Simulation summary

Q: What does rVV10 give for a freestanding sheet of Hf2 S8 Sn1 Zr1 (space group C2/m) (2-layer slab)?
A: The hole effective mass (harmonic mean over directions) is 0.372 m0.

Task: estimate the r2SCAN+SOC result for hafnium at the scandium position in Ag1 Sc1 Zn2 (space group Fm-3m) (1/8 substitution).
Answer: substitution energy 0.75 eV

Task: estimate the r2SCAN result for Ga substituting for Al in Cr2AlC (space group R-3m) (1 in 7).
Answer: electronic density of states near the Fermi level (within about 0.4 eV) 0.632 states/eV per atom, spin polarisation near the Fermi level -17.05 %, total magnetic moment per cell 12.49 Bohr magnetons and largest local magnetic moment (spin contribution) 1.323 Bohr magnetons

Task: estimate the HSE06 result for Pt1 Ru2 Sc3 (space group P4/mmm) (remark: doubtful: it includes the strain energy of another functional's geometry).
Answer: E_f -1.03 eV per atom

Q: What does r2SCAN give for F1 Se1 Tl3 (010) (space group P2_1/m) (film 6.3 angstroms in thickness)?
A: The nearest-neighbor distance averaged over all atoms is 2.671 Å, the slab thickness d between the centres of the outermost atoms is 5.484 Å and the minimum distance between any two atoms is 2.414 Å.

Q: What does PBEsol give for a neutral Al-on-In antisite (site 1 of 2) in In2GaAl2As5 (space group Imm2) (30-atom cell)?
A: The calculated largest energy gap near the Fermi level is 0.583 eV and the calculated occupied-unoccupied gap is 0.583 eV.

Task: estimate the PBEsol result for Pd2AuZn (space group P4/mmm).
Answer: bulk modulus B_0 174 GPa

Q: What does TM give for a (001) thin film of N3 Sc2 Zr1 (slab thickness ca. 10 Å, Miller indices {110} in the underlying cubic lattice, Al substitution at the outermost Sc positions)?
A: The electronic density of states near the Fermi level (within about 0.2 eV) is 0.337 states/eV per atom.

Task: estimate the LDA result for Br2 Cl4 Cs2 La1 Na1 (space group I4/mmm).
Answer: hole effective mass (harmonic mean over directions) 1.511 m0

Q: What does HSE06 give for Cd substituting for In (site 1 of 3) in YSc2In3N6 (space group Pmm2) (1 in 6) (remark: doubtful: it includes the strain energy of another functional's geometry)?
A: The substitution energy is 2.23 eV.

Q: What does r2SCAN give for Al2 As1 In3 P4 (space group C2)?
A: The minimum distance between any two atoms is 2.363 Å.

Task: estimate the r2SCAN result for Ag substituting for Ca in Ca2WO5 (space group C2) (1 in 8).
Answer: unit-cell parameter a 10.67 Å, lattice parameter b 4.200 Å, unit-cell edge length c 6.484 Å, average bond length at the dopant site (5 nearest neighbors) 2.269 Å and change in cell volume per atom -0.227 %

Task: estimate the r2SCAN result for Ir1 Mg2 Nb1 (space group F-43m).
Answer: hole effective mass (harmonic mean over directions) 0.478 m0

Q: What does r2SCAN+SOC give for lead at the titanium position (6-fold site) in alpha-titanium aluminium carbide 312 (1/24 substitution)?
A: The electronic density of states near the Fermi level (within about 0.4 eV) is 0.285 states/eV per atom.

Task: estimate the MS-B86bl result for C14 Mg2Lu (10-10) (film 15.4 angstroms in thickness) (remark: doubtful: it includes the strain energy of another functional's geometry).
Answer: surface energy 0.92 J m-2

Q: What does r2SCAN give for F6 Pd1 Sr1 (space group R-3)?
A: The unit-cell parameter a is 5.280 Å and the unit-cell edge length c is 15.10 Å.

Q: What does WC give for a neutral Ba vacancy (next to 11 Ba and 1 La) in Ba8La (space group I4/mmm) (27-atom cell, La-rich) (remark: doubtful: it includes the strain energy of another functional's geometry)?
A: The defect formation energy is 2.25 eV.

Q: What does r2SCAN give for ScTaO4 (scandium orthotantalate) (space group P2_1)?
A: The mean bond length at the Sc site for 7-fold coordination is 2.169 Å.

Task: estimate the PBEsol result for antimony at the tellurium position in Cu3 Ni1 Te4 (space group P-43m) (1/16 substitution).
Answer: unit-cell parameter a 5.619 Å, average bond length at the dopant site (4 nearest neighbors) 2.531 Å and change in cell volume per atom -0.758 %

Q: What does PBEsol give for Cu1 S2 Se3 Y6 (space group C2/m)?
A: The cell volume per atom is 22.0 Å3/atom.

Task: estimate the LDA result for Ir4 Rh3 (101) (space group I4/mmm) (film 8.0 angstroms in thickness).
Answer: electronic density of states near the Fermi level (within about 0.2 eV) 1.420 states/eV per atom

Task: estimate the r2SCAN result for the (101) surface of Nb2MoGa2 (space group P4/mbm) (7.8 Å film).
Answer: nearest-neighbor distance averaged over all atoms 2.580 Å, slab thickness d between the centres of the outermost atoms 7.221 Å and minimum distance between any two atoms 2.466 Å

Q: What does HSE06 give for Ag1 B1 Hg2 Se4 (space group I-4) (remark: doubtful: it includes the strain energy of another functional's geometry)?
A: The E_f is -0.21 eV per atom.

Q: What does PET-OMat-S (machine-learned potential) give for Si substituting for Ga (7-fold site) in Ba4Ga2O (space group P21/m) (1 in 8)?
A: The substitution energy is 0.13 eV.